Simulation summary

Formula	Symmetry	Functional	Remark	Formation energy [eV/atom]
WIrO4	P-421m	DFT (LDA)	doubtful: it includes the strain energy of another functional's geometry	-1.72